Calculated properties

tetragonal Nd2Pd2O5 (space group P4_2/m)
functional: r²SCAN
lattice thermal conductivity along the a axis at 300 K from the Boltzmann transport equation with r2SCAN: 6.77 W/m-K
lattice thermal conductivity along the b axis at 300 K (BTE, r2SCAN): 6.77 W/m-K
phonon thermal conductivity along the c axis at 300 K from r2SCAN Boltzmann transport calculations: 9.63 W/m-K
mean free path above which phonons carry half of the heat at 300 K (Boltzmann transport, r²SCAN): 66.9 nm
isotopically pure average lattice thermal conductivity at 300 K (r2SCAN, BTE): 7.92 W/m-K
four-phonon (4ph) share of scattering among the phonons responsible for heat transport at 300 K from the Peierls–Boltzmann equation in r2SCAN: 4.9 %

CaAg2O4 (space group I41/a)
functional: r²SCAN
E_form: -1.11 eV per atom

permingeatite (Cu3SbSe4)
functional: Eliashberg theory (on r2SCAN's linear response, with PBEsol's spin-orbit correction)
r2SCAN electronic specific heat coefficient γ, including any spin-orbit correction: 5.48 mJ/(mol K²)
superconducting transition temperature from anisotropic Eliashberg theory in r2SCAN, including any correction for spin-orbit coupling: 0.0 K
electron-phonon coupling strength: 0.21
superconducting transition temperature from isotropic Eliashberg theory: 0.0 K
λ⟨ω²⟩ (r2SCAN, with any SOC correction): 43 meV²
logarithmic average phonon frequency ω_log in r2SCAN, including any spin-orbit correction: 11.0 meV

orthorhombic Mg3MnRh4 (space group Pmmm), (011) face
functional: r²SCAN
surface energy σ: 1.94 J m-2

cubic Sc2Pd (space group Fd-3m)
functional: r2SCAN+rVV10
total magnetic moment per atom: 0.00 μB per atom

monoclinic Ga2Se5 (space group C2/c)
functional: r²SCAN
vertical energy spacing from the valence band edge to the next band below: 0.00 eV
minimum VB1–VB2 splitting over states near the VBM: 0.00 eV
magnitude of the exchange splitting of the valence band edge: 0.00 eV

triclinic Cu3In3O8 (space group P-1)
functional: r2SCAN+rVV10
total magnetic moment per atom: 0.00 μB per atom

Sc2TiO5 (space group Cmc21)
functional: r2SCAN+rVV10
total magnetic moment per atom: 0.00 μB per atom